When cubic GaNi3Sc4 (Im-3m) is calculated with r²SCAN, the spin polarization of the current (negative for minority spin) is 0.00 %, the ωp,min over all directions is 4.80 eV, the largest principal value of the plasma frequency tensor is 4.80 eV, the ρλ figure of merit is 10.6 10⁻¹⁶ Ω m², the ρ × λ (best axis) is 10.6 10⁻¹⁶ Ω m² and the ρλ figure of merit along the least favorable axis is 10.6 10⁻¹⁶ Ω m².